crystal & system & method & remark & result \\
\hline
polar o-phase (Pca21) HfO2 (010) film with 6 layers of metal ions and vacuum on both sides & bulk P along [001], NH-substituted surfaces (1 O replaced per 26 Å² on each) & HSE06 on r2SCAN+rVV10 geometries & not checked against measurements & surface energy (mean of both faces, relative to the crystal and free NH3 and H2O at 0 K) 2.54 J/m²; energy relative to the bulk monoclinic (P21/c) phase and free NH3 and H2O at 0 K 769.3 meV per cation; energy of the crystal that it was cut from relative to the bulk monoclinic (P21/c) phase 72.4 meV per cation; energy change from the bare film (per O replaced by NH, taking up NH3 and giving off H2O, negative if favorable) 1.014 eV \\
freestanding (100)-oriented monoclinic ZrO2 (P21/c) thin film with a thickness of 3 cation layers & bare surfaces & r2SCAN on r2SCAN+rVV10 geometries & not checked against measurements & surface energy (mean of both faces) 2.09 J/m²; energy relative to the bulk monoclinic (P21/c) phase 1205.7 meV per cation; magnitude of the difference between its faces' vacuum levels 1.18 eV \\